formula; space group; case; functional; Seebeck coefficient calculated with AMSET at 600 K and a hole concentration of 10¹⁹ cm⁻³ [μV K⁻¹]
Au4WO5; I-4; temperature: 600, bands: hse06, carriers: holes, doping: 19; AMSET without the carriers' screening of phonons (r²SCAN's bands fitted to HSE06's, with spin-orbit coupling); 533